Ti2CoIrRh2 [P2/c] by DFT-HSE06 → electronic DOS in a window of about ±0.4 eV centered on the Fermi energy 0.484 states/eV per atom
W₂V₂S₅Se₃ [P3m1], neutral interstitial F atom, 36-atom cell by DFT-r2SCAN → electronic DOS in a window of about ±0.4 eV centered on the Fermi energy 0.195 states/eV per atom, spin polarization near the Fermi level -44.81 %, net spin magnetic moment per cell 4.403 μ_B, largest local spin magnetic moment μ_spin 0.965 μ_B
La₃TlC [Pm3̄m], neutral vacancy on the La sublattice, 35-atom cell by DFT-r2SCAN → electronic DOS in a window of about ±0.4 eV centered on the Fermi energy 0.700 states/eV per atom
Zr₂NbAu [P4/mmm] by DFT-PBEsol → electronic DOS in a window of about ±0.4 eV centered on the Fermi energy 1.004 states/eV per atom
MgYZn₄ [P6/mmm], neutral vacancy on the Y sublattice, 36-atom cell by MS-PBEl → electronic DOS in a window of about ±0.4 eV centered on the Fermi energy 0.445 states/eV per atom
Sr₂P [Fd3̄m] by optB88-vdW → electronic DOS in a window of about ±0.4 eV centered on the Fermi energy 0.295 states/eV per atom
LaPd₆Si₄ [P6̄m2], substitutional Bi on the Si site (9-fold site), 1 in 12 by r2SCAN+SOC → electronic DOS in a window of about ±0.4 eV centered on the Fermi energy 0.431 states/eV per atom
Zr2N2Te [P63/mmc], Cl substituting for Te, 1 in 6 by r2SCAN+rVV10 → electronic DOS in a window of about ±0.4 eV centered on the Fermi energy 0.097 states/eV per atom
SrAg2GaGe [I4mm], Pb substituting for Ag, 1 in 10 by vdW-DF3-opt1 → electronic DOS in a window of about ±0.4 eV centered on the Fermi energy 0.377 states/eV per atom
Mg5LaAg4 [P4/mmm], neutral Ag vacancy (site 1 of 2), 40-atom cell by r2SCAN+D3(BJ)-ATM → electronic DOS in a window of about ±0.4 eV centered on the Fermi energy 0.430 states/eV per atom
Zn₃Al₂Sn₃N₈ [Pm], neutral native Zn interstitial, 32-atom cell by DFT-PBEsol → electronic DOS in a window of about ±0.4 eV centered on the Fermi energy 0.060 states/eV per atom
Fe3Al [Fm-3m] by DFT-r2SCAN → electronic DOS in a window of about ±0.4 eV centered on the Fermi energy 0.760 states/eV per atom, spin polarization near the Fermi level -54.97 %, largest local spin magnetic moment μ_spin 2.647 μ_B [experimental value: ordered moment 1.46 μB (D03, for Fe, Fe1 site)]
TaPd [P4/mmm], neutral vacancy on the Ta sublattice, 32-atom cell by DFT-r2SCAN → electronic DOS in a window of about ±0.4 eV centered on the Fermi energy 0.739 states/eV per atom
HfTa₂Ge₂ [P4/mbm], substitutional Sb on the Ge site, 1 in 12 by mBEEF → electronic DOS in a window of about ±0.4 eV centered on the Fermi energy 0.413 states/eV per atom
LiY₃ [P6₃/mmc] by DFT-r2SCAN → electronic DOS in a window of about ±0.4 eV centered on the Fermi energy 1.547 states/eV per atom
TaMo₃S₆Se₂ [P6̄m2], neutral vacancy on the Se sublattice, 48-atom cell by rVV10 → electronic DOS in a window of about ±0.4 eV centered on the Fermi energy 0.194 states/eV per atom
Zr₃CoPtNiAl₃ [P3], neutral vacancy on the Al sublattice, 27-atom cell by DFT-HSE06 (remark: doubtful: the average over energy may be far from the value at the Fermi level itself, and can even change the other way) → electronic DOS in a window of about ±0.4 eV centered on the Fermi energy 0.391 states/eV per atom
HfRh₄Ga₃ [P4/mmm], neutral vacancy on the Ga sublattice (site 3 of 3), 32-atom cell by DFT-PBEsol → electronic DOS in a window of about ±0.4 eV centered on the Fermi energy 0.292 states/eV per atom
Y₂Ni₄GeAs₃ [P4̄m2] by MS-PBEl → electronic DOS in a window of about ±0.4 eV centered on the Fermi energy 0.461 states/eV per atom
Ge₁₀Si₅C [P1], neutral vacancy on the Ge sublattice (site 4 of 10), 32-atom cell by DFT-r2SCAN → electronic DOS in a window of about ±0.4 eV centered on the Fermi energy 0.124 states/eV per atom
ScPdSn [P6̄2m] by LDA (VWN) → electronic DOS in a window of about ±0.4 eV centered on the Fermi energy 0.438 states/eV per atom
Mo4Al3 [I4/mmm] by AM05 → electronic DOS in a window of about ±0.4 eV centered on the Fermi energy 0.545 states/eV per atom
HfTiN2 [C2/m] by DFT-PBEsol → electronic DOS in a window of about ±0.4 eV centered on the Fermi energy 0.379 states/eV per atom
Y₃Au₄Si₄ [Immm] by DFT-HSE06 → electronic DOS in a window of about ±0.4 eV centered on the Fermi energy 0.285 states/eV per atom
IrNi [R3̄m], substitutional Au on the Ni site, 1 in 16 by mBEEF → electronic DOS in a window of about ±0.4 eV centered on the Fermi energy 1.198 states/eV per atom
Hf5ZrC4N2 [P3m1] by DFT-PBEsol → electronic DOS in a window of about ±0.4 eV centered on the Fermi energy 0.180 states/eV per atom
ZnWN₂ [P6₃mc], substitutional Bi on the W site, 1 in 8 by DFT-PBEsol → electronic DOS in a window of about ±0.4 eV centered on the Fermi energy 0.155 states/eV per atom
MgAg₃Ga₃ [R3̄], neutral vacancy on the Mg sublattice, 28-atom cell by DFT (LDA) → electronic DOS in a window of about ±0.4 eV centered on the Fermi energy 0.267 states/eV per atom
La₄BiAs₂Te [P2/m] by AM05 → electronic DOS in a window of about ±0.4 eV centered on the Fermi energy 0.349 states/eV per atom
vanadium(II) selenide [Pnma] by DFT (LDA) → electronic DOS in a window of about ±0.4 eV centered on the Fermi energy 0.864 states/eV per atom
Ba2SrAg6 [P6/mmm], Pb substituting for Ag, 16.7% Pb by SCAN → electronic DOS in a window of about ±0.4 eV centered on the Fermi energy 0.544 states/eV per atom
CaPt3B [P4mm], S substituting for B, 1 in 8 by DFT-HSE06 → electronic DOS in a window of about ±0.4 eV centered on the Fermi energy 0.248 states/eV per atom